Calculated properties

PbCd2ZnSe4 [Pm]
functional: DFT (r2SCAN)
effective mass of electrons: 0.28 m_0

orthorhombic InGa2P2As [Imm2, No. 44]
functional: hybrid DFT (HSE06)
calculated E_gap: 1.53 eV

trigonal CsSrTlCl6 [P312, No. 149]
functional: DFT (PBEsol)
bulk modulus K: 12 GPa

MnAu7 [I4/mmm]
functional: MACE-MPA-0 (machine-learned potential)
remark: doubtful
G_VRH: 21.82 GPa
E_Hill: 61.91 GPa
highest zone-center phonon frequency of the computed cell: 144.5 cm⁻¹
isotropic Poisson ratio (VRH): 0.418
aggregate compressional wave velocity VP: 3.050 km s⁻¹
isotropic aggregate VS: 1.142 km s⁻¹

monoclinic HfNbTa2C4 [P2/m, No. 10]
functional: DFT (r2SCAN)
mean Ta-site bond distance (CN = 6): 2.233 Å

tetragonal YTiHfIr2 [I-4m2, No. 119]
functional: PET-OMat-S (machine-learned potential)
bulk modulus K: 139 GPa

BSi2As [I-42d], +1.5% biaxial strain in the (001) plane, other dimensions held
functional: r2SCAN+D3(BJ)
strain-induced change in total energy: 6.128 meV per atom
average in-plane normal stress (+ tensile, − compressive): 3.960 GPa

cubic ZrSnNi4 [F-43m, No. 216], 2.5 GPa
functional: PET-OMat-S (machine-learned potential)
remark: without LO-TO splitting
ω_max(Γ): 352 cm⁻¹

orthorhombic TiTaMo2 [Pmmm, No. 47]
functional: SevenNet-l3i5 (machine-learned potential)
formation enthalpy: -0.14 eV atom⁻¹

Hf2Ta2CN2 [Imm2]
functional: PET-OMat-S (machine-learned potential)
bulk modulus K: 243 GPa

tetragonal SrMg6Y [P4/mmm, No. 123], at the lattice parameters of CaMg6Y
functional: DFT (PBEsol)
phonon-limited in-plane resistivity ρab at 300 K: 23.43 μΩ cm
ρph(300 K) along c: 18.73 μΩ cm
electron-phonon interaction constant lambda: 0.367
electronic MFP λe (T = 300 K): 6.205 nm

SiWO5 [C2/c]
functional: DFT (PBEsol)
bulk modulus K: 79 GPa